Crystal  Symmetry  System  Method  Remark  Result
orthorhombic HfTiZr3N5  Imm2, no. 44  -  LDA  -  DOS within ~0.4 eV of E_F 0.349 states/eV per atom
rhombohedral Li2TaNbO6  R3, no. 146  -  PBE0  doubtful: it includes the strain energy of another functional's geometry  mixing enthalpy with respect to R3c LiTaO3 and R3c LiNbO3 2.214 meV per atom
GaAlSb2  Cm  (010) surface, 8.4 Å film  MACE-MPA-0 (machine-learned potential)  -  surface formation energy 0.3 J/m^2
monoclinic HgMg4ZnS4Se2  Cm, no. 8  -  PET-OMAD-S (machine-learned potential)  -  B_0 55 GPa
hexagonal WSn2(0001)  P6_222, no. 180  film 12.5 angstroms in thickness  SCAN  -  work function Φ 4.2 eV
cubic BaSrZrTiO6  F-43m, no. 216  -  PBEsol+U  -  average electron effective mass 0.57 m₀
trigonal HfTe2  P-3m1, no. 164  neutral native Hf interstitial, +1.2% biaxial (0001) strain, 27-atom supercell, Te-rich conditions  LDA  doubtful: it includes the strain energy of another functional's geometry  formation enthalpy 1.6 eV
MoW2Sn6  C222  -  LDA  -  B_0 152 GPa